Calculations on the reaction Si(OH)(OtBu)3 → C12H27O4Si* + H* (by O-H scission, opening one of the surface's Si-O bonds; Si(OH)(OtBu)3 = tris(tert-butoxy)(hydroxy)silane) on amorphous SiO2 with 4.1 OH/nm² (1.45 nm² supercell) with rev-vdW-DF2//r2SCAN+rVV10 (remark: not checked against measurements; one patch of a glass that a learned potential made; the slab has a lower form) yield a ΔEr for forming the adsorbed products from the non-interacting reactants, with the surface annealed of -1.40 eV. With r2SCAN meta-GGA, we obtain for an In atom (with a share of the trapped electrons; neighbours O at 2.08, 2.12, 2.31 and 2.39 Å; nearest metal In at 2.80 Å; 1.97 Å from the defect) at an O vacancy (charge 0; the missing O was bonded to 4 In; nearest metals In at 1.8 Å, In at 2.0 Å, In at 2.6 Å, In at 3.0 Å and In at 3.7 Å) in amorphous-phase In2O3 (remark: such values missed their lab check, which had only other elements; a learned potential made the glass; it may ionize in a larger cell) a ¹¹⁵In quadrupole coupling C_Q (eQV_zz/h) of 294 MHz and an electric field gradient asymmetry parameter of 0.34. With rev-vdW-DF2//r2SCAN+rVV10, we obtain for the etch step *AlCl + HCl(g) → *AlCl-Cl + H (on 1 N) (HCl splitting its H-Cl bond; once the site has reacted with 1 HCl) on adsorbate-free AlN(10-10) (0.93 nm² surface cell) (remark: not checked against measurements) a pre-reaction adsorption energy (negative = favorable) of -0.88 eV. Calculations on cleavage of the SiBr2–O bond in gas-phase SiOBr2 with B2GP-PLYP-D3(BJ)//ωB97X-D3(BJ) (remark: not checked against measurements) yield a BDE at 0 K of 5.46 eV. With r2SCAN meta-GGA, we obtain for a Ga atom (bonded to 4 O; 3.63 Å from the defect) at an O vacancy (charge +2; the missing O was bonded to 2 In and 1 Ga; nearest metals Ga at 2.0 Å, In at 2.0 Å, In at 2.9 Å, In at 3.4 Å and Ga at 3.5 Å) in a-InGaZnO (In:Ga:Zn = 1:2:1) (remark: not checked against measurements; a learned potential made the glass; includes a lasting rearrangement of the glass; without the cell's charged background, about 0.2 eV higher per unit of positive charge; with the core hole its sign may differ) an initial-state contribution to the Ga 1s binding energy shift from the average over Ga atoms in the defect-free film of 0.29 eV and a Ga 1s binding energy shift in the initial-state approximation, relative to the same atom without the defect of 0.13 eV. Calculations on the formation of SiI2* and an adsorbed fluorine atom from SiFI2* on silicon-terminated C49-type TiSi2(021) (Miller indices for a < c < b) with harmonic transition-state theory on r2SCAN+rVV10//rev-vdW-DF2 (remark: the same calculation in rev-vdW-DF2 missed its lab check on barriers; the surface itself rearranges; only an estimate, as no saddle converged) yield a log10 k_fwd (s⁻¹) at 200 °C of 5.1, a log10 k_fwd (s⁻¹) at 300 °C of 6.5 and a log10 k_fwd (s⁻¹) at 400 °C of 7.4. Calculations on Zr(i) migration in HfO2 (hafnium oxide) [No. 29] (path: the lowest for long-range travel along one line, charge +4) with HSE06 hybrid DFT (remark: depends on the cell's size; a rival form or path lies close; not checked against measurements) yield a ΔP_min, lowest principal value of the transition-state elastic dipole tensor less the orientational average of the ground-state one (P > 0 for expansion) of -18.5 eV, an intermediate principal value of the saddle-point elastic dipole tensor relative to the orientation-averaged ground state (positive = expansive) of -6.9 eV and a ΔP_max, largest principal elastic dipole of the transition state after subtracting the orientation-averaged ground-state dipole (positive for dilatation of the crystal) of 5.7 eV. With TASK on r2SCAN geometries, we obtain for Ge:As (Fd-3m, [As] = 6.8×10²⁰ cm⁻³, 1.56% of Ge sites) (neutral dopants in a periodic supercell, undoped r2SCAN lattice parameters, without SOC, CBM taken at L) (remark: not checked against measurements) a doping-induced shift of the lowest level of the split conduction band edge of -0.380 eV, a CB-edge spectral weight in the lowest split level of 13 %, a conduction band edge shift ΔEc on doping (second-lowest split level) of -0.048 eV and a spectral weight of the second-lowest level of the split conduction band edge of 84 %. With one-shot HSE06 on r2SCAN+rVV10 orbitals and geometries, we obtain for a free-standing (001) film of 6 cation layers cut from tetragonal (P42/nmc) ZrO2 (indexed on a 3.6 × 3.6 × 5.2 Å cell, in-plane lattice relaxed, with areas as cut, bare) (remark: not checked against measurements) an E(parent bulk) − E(monoclinic P21/c bulk) of 96.6 meV per cation. With ωB97M-V/SMD//B3LYP-D4, we obtain for the solution-phase reaction Si(OH)2(CH3)(OSiH3) + NH2OH → Si(OH)2(CH3)(ONH2) + SiH3(OH) (solvent: water) (undissociated solutes at 1 mol L⁻¹ in pure water, no explicit solvent molecules) (remark: checked against only a few measurements) a reaction free energy at 25 °C of 18.1 kJ mol⁻¹ and an electronic reaction energy of 21.9 kJ mol⁻¹. Calculations on interstitial silicon in Ni3Si (trinickel silicide) [No. 221] (with one Ni atom displaced off-site) with RPBE + dilute-defect thermodynamics (remark: not checked against measurements; may not be converged with the cell's size) yield an E_f,eff (low T, stoichiometric composition) of 3.87 eV. Calculations on the gas-phase dissociative ionization e⁻ + CI4 → CI3 + I⁺ + 2 e⁻ with r2SCAN-D4//ωB97X-D3(BJ) yield a thermodynamic energy threshold E_thr at 0 K of 11.71 eV. Calculations on Si-terminated TaSi2(10-12) with one Ta atom 3.3 Å below the surface replaced by Zn with r2SCAN+rVV10 on rescaled rev-vdW-DF2 geometries (remark: the same calculation in rev-vdW-DF2 missed its lab check on pure metals) yield an E_f(Zn_Ta) with respect to solid Zn and Ta of 3.39 eV and a ΔE_seg (this site minus the equivalent site at 4.2 Å depth) of -0.57 eV. Calculations on the gas-phase reaction cyclo[CH2CH2CH2CH2CHCH] → cyclo[CCHCH2CH2CH2CH] + H2 with ωB97M(2)//PBE0-D3(BJ) (remark: not checked against measurements) yield a ΔrH(298 K) of 300.3 kJ mol⁻¹. With r2SCAN meta-GGA, we obtain for an interstitial nitrogen atom in CuAl [No. 12] (unit cell angle β = 125°) a relaxation volume in a 240-site supercell of 5.8 Å3, a separation between the defect atom and its nearest Al neighbour of 1.89 Å and a Q_Bader(N), defect atom of -2.47 e. With transition-state theory on r2SCAN+rVV10, we obtain for the reaction P-O + HF → P-F + H-O of one molecule with one P-O bond in PSG with a 1:8 P:Si atomic ratio (modeled as Si32P4O74) (single 1.58 Å bond picked for low TS energy, attacked P 4-fold coordinated by O, leaving O 2-fold coordinated by P, bond angle at that O 132°) (remark: not checked against measurements; the glass is a bond-switching model; other bonds change too; the highest of 3 saddles; the molecule is no longer intact at the start; the H passes by way of another atom; rough, as the saddle's unstable mode wasn't resolved; a higher saddle may lie on the way; no tunnelling or back reaction) a log₁₀ A (pre-exponential factor A in s⁻¹, with zero-point correction, 25 °C) of 14.4, an intrinsic rate constant at 400 °C with the molecule in place at the bond (log10 of the value in s⁻¹) of 8.1, a log₁₀ A (pre-exponential factor A in s⁻¹, with zero-point correction, 400 °C) of 13.8, an intrinsic rate constant at 900 °C with the molecule in place at the bond (log10 of the value in s⁻¹) of 10.3 and a log₁₀ A (pre-exponential factor A in s⁻¹, with zero-point correction, 900 °C) of 13.6. With ωB97X-D3(BJ), we obtain for the gas-phase reaction Hf(CH3O)3Cp + cyclo[CH2SiH2CH2SiH2] → Hf(CH2SiH2CH2SiH2OCH3)(CH3O)2Cp (second reactant: a molecular model of a carbosilane ring of two Si; surface modeled: a low-k organosilicate) (remark: the new group bends back onto the metal, which a surface may not allow; the bond is only partly broken in the product) a ΔrS(298 K, 1 bar) of -248.4 J/(mol K) and a ΔZPE_rxn of 19.1 kJ mol⁻¹. Calculations on a Zn atom (bonded to 4 O; 3.06 Å from the defect) at an O vacancy holding one H (charge -1; as H on metal; the missing O was bonded to 1 In and 2 Ga; nearest metals Ga at 1.8 Å, Ga at 2.0 Å, Ga at 2.8 Å, In at 3.0 Å and Zn at 3.3 Å) in a-InGaZnO (In:Ga:Zn = 1:3:2) with LAK on r2SCAN geometries (remark: such values missed their lab check; a learned potential made the glass; metals trap two of the electrons, and in HSE06 such forms are almost never as stable as charge +1; includes a lasting rearrangement of the glass) yield a ⁶⁷Zn NQCC (C_Q) of 20.2 MHz. With rev-vdW-DF2, we obtain for an ordered monolayer of the phosphonic acid C11H23O3P (R-PO(OH)2 → RPO3H* + ½ H2, R = undec-10-enyl) on unmodified cobalt (0001) (1-molecule cell, 3.81 molecules/nm²) (remark: not checked against measurements) a reaction energy per molecule relative to the uncoated surface and gas-phase molecules (negative = favorable) of -2.44 eV, a SAM formation energy per area vs the unfunctionalized surface and gas-phase precursor (favorable when negative) of -9.3 eV/nm² and a bare-surface work function Φ0 of 5.22 eV. With transition-state theory on HSE06-D3(BJ)//r2SCAN+rVV10, we obtain for the reaction MoF6 → MoF5* + F* at a full inhibitor layer of bis(dimethylamino)dimethylsilane (bound by SiMe2(NMe2)2 + H* → SiC4H12N* + C2H7N; 1.8 per nm²) on amorphous Al2O3 with 7.2 OH per nm² (1.11 nm² cell, gas at 10 Pa) (remark: not checked against measurements; from a constrained structure, not a true saddle; in the adsorbed product the ligand only bridges to the surface; its electronic state is in doubt; one patch of a glass that a learned potential made; other bonds change too; the slab has a lower form; the top may be a constrained point on the way into the layer; with estimated vibrations) a log10(k_−1/s⁻¹) for the reverse step at 400 °C of -3.1. Calculations on monoclinic (P21/c) ZrO2 with N on 3.12% of the anion sites and H on 3.12% of the anion sites (Zr32O60N2H2 supercell, zero stress) with r2SCAN+rVV10 yield a monoclinic cell angle of 99.5 ° and a cell volume divided by the number of cation sites of 35.15 Å3. With scalar-relativistic MP2, we obtain for a free pair of neutral beryllium and potassium atoms (lowest state found, impact parameter b = 0, vs. Ecm) (remark: not checked against measurements) a distance of closest approach at 1000 eV of 0.2763 Å and a distance of closest approach at 3000 eV of 0.1518 Å. Calculations on amorphous indium gallium oxide (In:Ga = 1:2 in atomic ratio) with interstitial oxygen (site whose q = 0 relaxed structure is a peroxide, Ga–O distances 1.91 and 1.94 Å to one O and 1.99 and 2.03 Å to its partner, n-type limit with EF at the CBM, ½O2 reservoir) with HSE06 (relaxed in HSE06) (remark: a learned potential made the glass; not checked against measurements, and a related check on crystals missed; one site in one model) yield a charged-state formation energy (q = 0) of 1.05 eV, a charged-state formation energy (q = -1) of 0.44 eV and a charged-state formation energy (q = -2) of -1.05 eV. With r2SCAN on HSE06 geometries, we obtain for a missing carbon atom paired with oxygen incorporated on the carbon sublattice in 3C-silicon carbide (3C polytype, charge +1, spin 1/2, about Cs symmetry, nucleus: Si with 2 C at 2.02 Å and 3 Si at 2.35 to 2.63 Å, 2.63 Å from the atom with the most spin) (remark: the isotropic part lacks core polarization) a ²⁹Si isotropic hyperfine coupling constant of 86.7 MHz and a ²⁹Si dipolar hyperfine coupling T (A∥ = a_iso + 2T) of -9.03 MHz. With r2SCAN+rVV10, we obtain for a free-standing (100) film of 6 cation layers cut from polar orthorhombic (Pca21) Hf0.5Zr0.5O2 (polar axis c, Hf and Zr in alternate planes, with 1 HF taken up on each face per 26 Å² cell) (remark: not checked against measurements; sensitive to the arrangement of H) an E_vac(P+ face) − E_vac(P− face) of -0.22 eV and a ΔIP vs. bare film (bulk VBM reference, mean of both surfaces) of 0.14 eV. Calculations on an In atom (bonded to 5 O; 3.68 Å from the defect) at an O vacancy holding one H (charge -1; as H on metal; the missing O was bonded to 3 In and 1 Ga; nearest metals In at 1.8 Å, In at 2.4 Å, Ga at 2.6 Å, In at 3.5 Å and In at 3.6 Å) in a-InGaZnO (In:Ga:Zn = 2:1:1) with HSE06 on r2SCAN geometries (remark: such values missed their lab check, which had only other elements; a learned potential made the glass; it may ionize in a larger cell; metals trap two of the electrons, and in HSE06 such forms are almost never as stable as charge +1; includes a lasting rearrangement of the glass) yield a ¹¹⁵In quadrupole coupling C_Q (eQV_zz/h) of -94 MHz. Calculations on the ionization of [SnCl3(OH)(H2O)2] in water to its conjugate base [SnCl3(OH)2(H2O)]⁻ and H⁺ with r2SCAN-D4/SMD//B3LYP-D4 with no outer waters and a literature proton hydration energy (remark: the same calculation in ωB97M-V/SMD missed its lab check; the method's mean absolute error on like measurements is 4.0 log units) yield an acid ionization constant (pK_a) at 25 °C of 1.1. With ωB97M-V//ωB97X-D3(BJ), we obtain for the gas-phase dissociation MoMe(CO)3 → MoMe(CO)2 + CO (remark: not checked against measurements) a BDE at 0 K of 1.54 eV. With r2SCAN+rVV10//rev-vdW-DF2, we obtain for the reaction Rh(EtCp)(chd)* → Rh(cyclo[C(CHCH3)CHCHCHCH])(chd)* + H* on Rh(211) (chd: 1,3-cyclohexadiene) (remark: this method puts whole depositions too far uphill; the slab's lower magnetic state isn't used) a reaction energy at infinite separation of the adsorbed species of -1.49 eV. With LAK ΔSCF on r2SCAN geometries, we obtain for a Hf atom (bonded to 7 O at 2.05 to 2.81 Å and 1 N at 2.82 Å; bonded to the added O; 2.8 Å into the amorphous HfO2 from the electrode's outer plane) at interstitial O (1.7 Å into the amorphous HfO2 from the electrode's outer plane) in a stack of TiN(001)/a-HfO2/TiN(001) stack (remark: atoms' shifts narrowly missed their lab check; one small model of the interface; the stack has a lower, rebuilt form; includes a wider rearrangement of the stack; atoms move off their sites; a final state screened by an electron from the metal, up to 1 eV under the poorly screened one; the oxide's binding energies are probably too high) a ΔEB(Hf 4f) relative to HfF4 vapor (solid referred to the Fermi level, vapor to the vacuum level) of -7.82 eV. With RPBE//rev-vdW-DF2, we obtain for CH3NH2* → CH3* + NH2* on Ru(10-15) (remark: not checked against measurements) a reaction energy at infinite separation of the adsorbed species of -0.87 eV. Calculations on the gas-phase reaction [GaCl2(NH2)]2 → 2 GaCl2(NH2) with r2SCAN-D4//PBE0-D3(BJ) (remark: not checked against measurements) yield a ΔH_diss(298 K) of 230.2 kJ mol⁻¹.